Ca₂ZnO₃ (No. 36), (110) face, 11.2 Å film by LDA (remark: doubtful: the cells may differ in a second way, such as a distortion that only some of them made, so their differences needn't come from the stated change) => electron affinity (EA) 1.90 eV
K2Ag2GeSe4 (Fddd), (001) surface, 10.7 Å film by HSE06 => specific surface energy 0.16 J m-2
Pd₅Au₂Ag (No. 55), neutral Ag antisite on the Au site, 32-atom cell, from the pure elements by r2SCAN => formation energy E_f 0.12 eV
CaCuBi (No. 186), Sn-on-Bi substitution, 1 in 8 by HSE06 => density of states N(E) averaged over approximately E_F ± 0.4 eV 0.121 states/eV per atom
LiInSi₂O₆ pyroxene, (001) face, 10.1 Å film by vdW-DF => calculated electronic band gap 1.66 eV
Sc₂CrF₈ (No. 12), (110) face, 15.3 Å film by r2SCAN => electron affinity (EA) 4.39 eV
Zr₃AlC₂ MAX phase, Ge-on-C substitution, 1 in 12 by SG4 => density of states N(E) averaged over approximately E_F ± 0.4 eV 0.345 states/eV per atom
Sr₆AlSb₂ (No. 189) by PET-OMat-S (machine-learned potential) => atomic volume 38.1 Å^3/atom
InSeO3F (P21/m) by PBEsol+D3 => calculated maximum gap around the Fermi energy 2.641 eV, calculated E_LUMO − E_HOMO 2.641 eV
Zr₄PN₂ (No. 63), neutral He at an interstitial site, 28-atom cell by HISS => density of states N(E) averaged over approximately E_F ± 0.4 eV 0.332 states/eV per atom
Y₂VO₅ (No. 15), Fe-on-vanadium substitution, 1 in 4 by r2SCAN (remark: doubtful: the cell isn't fully relaxed) => ΔE_sub 2.54 eV
TaVO5 (Pnma), C substituting for O (site 3 of 4), 1 in 20 by DD-RSH-CAM (remark: doubtful: differences from other cells or methods may come from unequal k-meshes, smearings or other settings) => maximum local spin moment 0.941 μB
YSc2In2N5 (C2/m) by r2SCAN => average nearest-neighbor distance around In (CN = 6) 2.348 Å
Sc3CoCu2 (Cmmm) by PBEsol => bulk elastic modulus 107 GPa
La6Co2Pd (P-31m) by r2SCAN => cell length a 7.135 Å, unit cell dimension c 6.753 Å, ρ_calc 5.900 g/cc, average nearest-neighbour interatomic distance 2.778 Å, min. internuclear distance 2.758 Å
Pt₂Au₁₃ (No. 2), neutral Pt vacancy defect, 30-atom cell by optPBE-vdW => density of states N(E) averaged over approximately E_F ± 0.4 eV 0.312 states/eV per atom
BaTa2O6 (P4/mmm) by optB88-vdW => calculated maximum gap around the Fermi energy 2.263 eV, calculated E_LUMO − E_HOMO 2.263 eV; vs experiment: BaTa2O6 (orthorhombic): band gap = 4.1 eV
NbMo₂Se₂Te₄ (No. 156), Sb-on-Te substitution (site 3 of 4), 1 in 16 by rev-vdW-DF2 (remark: doubtful: the cells may differ in a second way, such as a distortion that only some of them made, so their differences needn't come from the stated change) => density of states N(E) averaged over approximately E_F ± 0.4 eV 0.566 states/eV per atom
Sr₂MgAu (No. 123), (110) face, 8.1 Å film by LDA => WF 2.84 eV
TaNbWSi₆ (No. 42), (100) face, 4.6 Å film by r2SCAN => WF 4.31 eV
Hf₂RhZn, film with its surfaces parallel to the (110) planes, about 9 Å thick, with Ir for the outermost Rh by HSE06 => density of states N(E) averaged over approximately E_F ± 0.2 eV 0.501 states/eV per atom
HfTi₂Ru₄Al (No. 47) by PBEsol => polycrystalline shear wave velocity 3.266 km s⁻¹, Debye temperature Θ_D from the average sound velocity 444.7 K
A15 Nb₃Sn (No. 223), Ge-on-Nb substitution, 1 in 24 by PET-OMAD-S (machine-learned potential) => ΔE_sub 0.25 eV
LaYO₄ (No. 8), (010) face, 5.9 Å film by r2SCAN => specific surface energy 1.20 J m-2
HfSnS₄ (No. 15), atomically thin sheet, 2 layers by WC => IP 6.72 eV
TiVInC (No. 186), (11-20) face, 7.6 Å film by HSE06 (remark: doubtful: it includes the strain energy of another functional's geometry) => specific surface energy 2.28 J m-2
Co₂NiCu (No. 119) by PBEsol+DMFT => largest persistent d-electron local moment in the paramagnet 1.137 μB, max. instantaneous d moment 1.687 μB, mass enhancement m*/m 2.901
CsK3Ag4F12 (P422) by PBEsol => formation energy -1.85 eV per atom
BaSrPtZn (No. 160), (11-20) face, 4.4 Å film by r2SCAN => specific surface energy 0.51 J m-2
ordered Ba₀.₅Ca₀.₅ (No. 129) by r2SCAN => cell length a 4.833 Å, unit cell dimension c 9.186 Å, ρ_calc 2.746 g/cc, average nearest-neighbour interatomic distance 4.012 Å, min. internuclear distance 3.913 Å
SrLa₃Zn₂ (No. 123), Al-on-Zn substitution, 1 in 8 by HSEsol => density of states N(E) averaged over approximately E_F ± 0.4 eV 0.869 states/eV per atom
Au₁₃Ag₃ (No. 38), Cu-on-Ag substitution (next to 2 Ag and 10 Au), 1 in 6 by PBEsol (remark: doubtful) => density of states N(E) averaged over approximately E_F ± 0.4 eV 0.274 states/eV per atom